First-principles data

We ran r2SCAN on a (11-23) slab of Al1 Hf1 Mn3 Nb1 (P6₃mc) and found that its surface energy γ is 2.3 J m-2.

When Co1 Ni1 Te3 (C2/m) is calculated with r2SCAN+rVV10, the mass per unit volume is 7.59 g/cm³, the formation energy ΔEcp relative to the most competing phases is 8 meV atom⁻¹, the atomisation energy per atom is 3.69 eV per atom and the density of states at the Fermi energy is 0.39 per eV per atom.

We ran r2SCAN+rVV10 on SbS2F6 (C2) and found that its magnetic moment is 0.0 μ_B/atom.

When Cu3 O12 W1 Y4 (P2₁2₁2) is calculated with r2SCAN+U, the volume is 13 Å3/atom.

When Ni1 Te4 Ti2 (P-3m1) is calculated with r2SCAN+rVV10, the E_f is -0.6 eV per atom.

We ran HSE06 on Cd3 In2 S6 (R3) and found that its theoretical Eg is 2.3 eV.

We ran r2SCAN+DMFT at 600 K with a fixed double counting, paramagnetic on C5 Mo1 Zr4 (R-3m) and found that its Eg (DMFT, paramagnetic) is 0.0 eV, its mass renormalisation factor within DMFT is 1.09, its γ per formula unit (DMFT) is 7.5 mJ/(mol K²), its instantaneous local moment (DFT+DMFT) is 1.75 Bohr magnetons and its local magnetic moment at long times in dynamical mean-field theory is 0.12 Bohr magnetons.

When andalusite (Al₂SiO₅) is calculated with r2SCAN+rVV10, the shear modulus of elasticity is 98 GPa and the Young's modulus is 245 GPa. In the lab, it shows a shear modulus of 97.7 GPa (andalusite, single crystal, Reuss average of single-crystal stiffnesses, Brillouin scattering). In the lab, Al2SiO5 (sillimanite, Pnma) shows a Young's modulus of 235.9 GPa.

We ran r2SCAN+U on Fe1 Ga1 O10 Zn7 (R3m) and found that its mass per unit volume is 5.67 g/cm³ and its formation energy ΔEcp relative to the most competing phases is 44 meV atom⁻¹.

We ran r2SCAN+rVV10 on Se5 Ta2 (P2₁/m) and found that its mass per unit volume is 8.04 g/cm³, its formation energy ΔEcp relative to the most competing phases is 17 meV atom⁻¹, its atomisation energy per atom is 5.13 eV per atom and its density of states at the Fermi energy is 0.18 per eV per atom.

When Co1 Ga1 In2 O6 (Amm2) is calculated with r2SCAN, the E_f is -1.7 eV per atom.

When Cu1 Si2 W1 (C2/m) is calculated with r2SCAN, the volume is 13 Å3/atom.